First-principles data

NbCo3 [I4/mmm, No. 139], external pressure of 6 GPa; optPBE-vdW; density of states within about 0.2 eV of the Fermi level: 1.130 states/eV per atom; mean Fermi velocity: 2.414 10⁵ m/s; spin polarisation near the Fermi level: -9.91 %; largest spin moment on one atom: 0.771 μB; magnetocrystalline anisotropy (positive for an easy axis): 0.027 meV/atom; magnetocrystalline anisotropy per volume (positive for an easy axis): 0.385 MJ/m³
Ti3SnN [Cmcm, No. 63]; DFT-LDA; density of states within about 0.2 eV of the Fermi level: 0.621 states/eV per atom
dimanganese boride (Mn2B) [I4/mcm, No. 140], external pressure of 2 GPa; TASK; density of states within about 0.2 eV of the Fermi level: 0.747 states/eV per atom
Mn2RuInN [P4/mmm]; DFT-LDA; density of states within about 0.2 eV of the Fermi level: 0.763 states/eV per atom; spin polarisation near the Fermi level: -25.67 %; largest spin moment on one atom: 1.267 μB; magnetocrystalline anisotropy (positive for an easy axis): 0.070 meV/atom; magnetocrystalline anisotropy per volume (positive for an easy axis): 0.961 MJ/m³; orbital moment of the most magnetic element: 0.025 μB
ReFeGe [P6_3/mmc, No. 194]; rSCAN; density of states within about 0.2 eV of the Fermi level: 0.805 states/eV per atom; spin polarisation near the Fermi level: -48.38 %; largest spin moment on one atom: 2.372 μB
MnFe2PtNi2 [Pmmm]; TASK; density of states within about 0.2 eV of the Fermi level: 0.604 states/eV per atom; spin polarisation near the Fermi level: -57.35 %; largest spin moment on one atom: 3.806 μB
HfPdPtAl [F-43m, No. 216]; r²SCAN; density of states within about 0.2 eV of the Fermi level: 0.500 states/eV per atom; mean Fermi velocity: 5.384 10⁵ m/s
Ta5Cr2 [R-3m], -0.75% biaxial strain in the (0001) plane; r²SCAN; density of states within about 0.2 eV of the Fermi level: 1.028 states/eV per atom; energy relative to the unstrained cell: 1.893 meV/atom; mean in-plane stress, positive in tension: -2.450 GPa